First-principles data

compound & symmetry & system & functional & remark & result \\
\hline
cristobalite-like GeSe₂ & I4̄2d, No. 122 & Bi_Ge center & r²SCAN+rVV10 with HSE06 band edges & this method missed its lab check & maximum stable charge state 1 e; lower end of the stable charge-state range -1 e \\
the reaction WOCl4* → WOCl3* + Cl* on Si-terminated tetragonal WSi2(112) precovered with 14.5 Si per nm² & - & 1.24 nm² cell & RPBE//rev-vdW-DF2 & this method puts whole depositions too far uphill; the surface itself rearranges; the layer rearranges into a lower form than its reference; the search may have missed a lower arrangement of the layer & Δ_rE for separately adsorbed species -1.47 eV \\
substitutional Si on the Sn site in a freestanding puckered SnSe monolayer & - & - & dielectric-dependent range-separated hybrid r²SCAN & one charge is never the lowest in HSE06 (negative U); an unsure charge correction; such values missed their lab check & (2+/1+) charge transition level above the VBM 0.67 eV; (2+/1+) charge transition level below the CBM 1.52 eV; (+2/+1) charge transition level relative to the vacuum level -4.41 eV \\
wurtzite AlN co-doped with B (4.17% of cation sites) and Gd (4.17% of cation sites) & - & zero stress, single Al₄₄B₂Gd₂N₄₈ SQS, lowest-energy unconstrained switching path found, 48 f.u. reversed & r2SCAN & not checked against measurements & ferroelectric switching barrier 72.0 meV per formula unit \\